hcp Ho in P63/mmc; r²SCAN; states at the Fermi level per eV per atom of its element (Ho 5d): 0.76
ZrRu3Al2 in P4/mmm; r²SCAN; states at the Fermi level per eV per atom of its element (Zr 4d): 0.23; states at the Fermi level per eV per atom of its element (Ru 4d): 0.85; states at the Fermi level per eV per atom of its element (Al 3p): 0.24
Sc6As2SeS3 in C2/m; r²SCAN; states at the Fermi level per eV per atom of its element (Sc 3d): 0.72; states at the Fermi level per eV per atom of its element (As 4s): 0.003; states at the Fermi level per eV per atom of its element (As 4p): 0.077; states at the Fermi level per eV per atom of its element (Se 4p): 0.065; states at the Fermi level per eV per atom of its element (S 3p): 0.044
NbNi2Ru in P4/mmm; r²SCAN; states at the Fermi level per eV per atom of its element (Nb 4d): 0.22; states at the Fermi level per eV per atom of its element (Ni 3d): 0.80; states at the Fermi level per eV per atom of its element (Ru 4d): 0.60